Simulation summary

At the HSE06 ΔSCF on r2SCAN geometries level, an O atom (neighbours Ga at 1.83 Å (which has 4 O), In at 2.07 Å (6 O), In at 2.19 Å (5 O)) in amorphous 2:3:1 indium-gallium-zinc oxide (non-defective cell, melt-quench realization 6) (remark: not checked against measurements; a learned potential made the glass) shows a XPS chemical shift ΔE_b of the O 1s level relative to its mean in the defect-free film of -0.01 eV.
At the HSE06 ΔSCF on r2SCAN+rVV10 geometries level, a surface O atom (bonded to 5 La; 3.3 Å below the adsorbate-free surface's top heavy atom; one of 2 alike) beside reacted H2S (split into SH (on La) and H (on O)) on hydroxylated (0001) surface of hexagonal La2O3 with 10.0 OH groups per nm² (at a coverage of 0.83/nm²) (remark: its lab check passed, but had no case like this; one of several forms of this termination; the surface is metastable, as it has a lower form; the substrate's O line converged slowly; other products may be lower; a little less sure, as it converged slowly) shows an O 1s CLS relative to the substrate component of -0.22 eV.
At the r2SCAN ΔSCF on HSE06 geometries level, an O atom (bonded to 4 Hf at 2.20 to 2.46 Å; 1.3 Å from the defect's centre; 3.0 Å into the amorphous HfO2 from the interface) at an O vacancy (charge +2; 3.7 Å into the amorphous HfO2 from the interface) in a stack of amorphous HfO2 on amorphous InGaZnO4 (remark: atoms' shifts narrowly missed their lab check; one small model of the interface; includes a wider rearrangement of the stack) shows an O 1s binding energy shift with respect to the same atom without the defect of 0.61 eV.
At the PBEsol ΔSCF on HSE06 geometries level, an O atom (bonded to 4 Hf at 2.09 to 2.51 Å; 4.2 Å from the defect's centre; 3.6 Å into the amorphous HfO2 from the SiO2/HfO2 interface nearest the channel's upper face) at an O vacancy (charge +2; 4.5 Å into the amorphous HfO2 from the SiO2/HfO2 interface nearest the channel's upper face) in a stack of HfO2/SiO2/Si(001) (remark: atoms' shifts narrowly missed their lab check; one small model of the interface; includes a wider rearrangement of the stack; a final state kept from drawing electrons into an empty level; without the defect, a final state kept from drawing electrons into an empty level) shows an O 1s binding energy shift with respect to the same atom without the defect of 0.61 eV, an O 1s initial-state shift referenced to the same atom without the defect of 0.60 eV and a final-state (screening) contribution to the O 1s binding energy shift relative to the same atom in the defect-free structure of 0.01 eV.
At the HSE06 ΔSCF level, an O atom (bonded to 1 H at 0.96 Å, 1 Zn at 1.92 Å and 1 In at 2.19 Å; bonded to the added H; 5.9 Å into the amorphous InGaZn4O7 from the interface) at Sn on Zn's site with added H (charge +1; 6.2 Å into the amorphous InGaZn4O7 from the interface) in a stack of Al2O3 on InGaZn4O7 (both amorphous) (remark: atoms' shifts narrowly missed their lab check; one small model of the interface; includes a wider rearrangement of the stack) shows an O 1s chemical shift from the average binding energy in the bulk-like region of the amorphous InGaZn4O7 in the absence of the defect of 1.82 eV.
At the PBEsol ΔSCF on r2SCAN geometries level, the Al–Ti complex (Al(Ga)–Ti(Ga)) in β-Ga2O3 (charge +1, on the Ga site with 6 O at 1.94 to 2.07 Å, atom: O with 1 Ga at 1.88 Å, 1 Ti at 1.89 Å and 1 Al at 1.96 Å, 1.9 Å from the defect) (remark: such values missed their lab check) shows an oxygen 1s core-electron binding energy minus its value at the same site in the defect-free lattice of 0.69 eV and an O 1s XPS chemical shift vs. the mean of all oxygen sites in the defect-free crystal of 0.47 eV.
At the PBEsol ΔSCF on r2SCAN geometries level, the Ta–O complex (Ta(Zr)–O(i)) in baddeleyite (ZrO2) (charge -1, atom: O with 1 Ta at 2.02 Å, 2 Zr at 2.16 to 2.25 Å and 5 O at 2.31 to 2.60 Å, part of the defect) (remark: such values missed their lab check) shows an O 1s XPS chemical shift vs. the mean of all oxygen sites in the defect-free crystal of -0.79 eV.
According to HSE06 ΔSCF on r2SCAN+rVV10 geometries, an O atom (bonded to Mo; accepting an H bond from O) of intact adsorbed MoO2Cl2 on hydroxylated monoclinic HfO2 (001) facet with 7.6 μ-OH groups per nm² (at a coverage of 0.95/nm²) (remark: not checked against measurements) has an E_B(O 1s) − E_B(O 1s, O bonded to Mo in MoO2Cl2 gas) of -1.77 eV.
According to LAK ΔSCF on r2SCAN geometries, an O atom (neighbours Ga at 1.85 Å (which has 4 O), In at 2.01 Å (5 O), In at 2.09 Å (5 O)) in amorphous In-Ga-Zn oxide (In:Ga:Zn = 1:2:1) (defect-free, quenched sample 5) (remark: not checked against measurements; a learned potential made the glass) has a XPS chemical shift ΔE_b of the O 1s level relative to its mean in the defect-free film of -0.64 eV.
According to HSE06 ΔSCF, an O atom (bonded to 1 Si at 1.60 Å and 1 Ga at 1.80 Å with an angle of 118°; 5.2 Å from the defect's centre; 1.1 Å into the amorphous SiO2 from the interface at the Ga face (0001) of GaN) at an O vacancy with added H (charge -1; 0.9 Å into the amorphous SiO2 from the interface at the Ga face (0001) of GaN) in a stack of SiO2 on the polar faces of GaN (remark: atoms' shifts narrowly missed their lab check; one small model of the interface; atoms move off their sites) has an O 1s chemical shift from the average binding energy in the bulk-like region of the amorphous SiO2 in the absence of the defect of -1.82 eV.
At the PBEsol ΔSCF on r2SCAN+rVV10 geometries level, an O atom (bonded to C, and to Mo of the surface; one of 2 alike) of intact adsorbed dicobalt hexacarbonyl tert-butylacetylene on bare Mo(110) slab (at a coverage of 0.65/nm²) (remark: not checked against measurements; partly dissociated, with a bond stretched by over 18%) shows a ΔE_B(O 1s) + Φ(adsorbate-free surface), relative to gaseous Co2(CO)6(HC≡CtBu), O bonded to C of -3.92 eV.
According to r2SCAN ΔSCF, an O atom (neighbours In at 2.13 Å (which has 6 O), In at 2.17 Å (6 O), In at 2.17 Å (5 O); 2.62 Å from the defect) at an O vacancy holding two H (charge 0; as two H on metals; the missing O was bonded to 2 In and 2 Zn; nearest metals Zn at 2.1 Å, In at 2.3 Å, In at 2.5 Å, In at 3.0 Å and Zn at 3.3 Å) in amorphous InZnO_x (In/Zn = 2/1) (remark: not checked against measurements; a learned potential made the glass; includes a lasting rearrangement of the glass) has a XPS chemical shift ΔE_b of the O 1s level relative to its mean in the defect-free film of -0.85 eV.